rhombohedral CuCNSe (R3m, No. 160), cell parameters taken from CuCNS | SCAN | computed minimum direct energy gap 2.389 eV
monoclinic Li3AgGe2O6 (P2_1, No. 4) | DFT (r2SCAN) | Γ-point frequency of the computational cell's topmost phonon branch 826.8 cm^-1